Computed values

With r2SCAN+D4, we obtain for SbAsO4 (No. 11) a density of 4.88 g/cm³ and an energy above competing phases of 26 meV/atom. With r²SCAN, we obtain for Al20Ru11Ni11Te2 (No. 115) a density of 7.09 g/cm³, a cohesive energy of 5.17 eV/atom and a states at Fermi level of 0.242 per eV per atom. Calculations on Th3P4 (No. 220) with r²SCAN yield a density of 8.34 g/cm³, an energy above competing phases of -97 meV/atom and a cohesive energy of 6.11 eV/atom. Experimentally, it has a density of 8.44 g/cm³ (cubic, 298 K). Calculations on Sc2HfC2Bi2 (R-3m) with r2SCAN+D4 yield a density of 8.54 g/cm³, an energy above competing phases of 72 meV/atom and a states at Fermi level of 0.22 per eV per atom.